DFT results

Formula  Case  Functional  Remark  Shortest Hf–O bond [Å]  Longest Hf-O bond distance [Å]  Substrate–adsorbate bond distance d(Hf–C) [Å]
HfO2(001) (monoclinic, clean surface)  surface Hf atom (bonded to 6 O, and to C of the adsorbate; 0.8 Å below the adsorbate-free surface's top heavy atom) beside reacted AlMe3 (split into C2H6Al (on Hf and O) and CH3 (on Hf)), adsorbate coverage of 0.95 per nm²  r2SCAN+rVV10  the surface is metastable, as it has a lower form; other products may be lower  2.00  2.45  2.48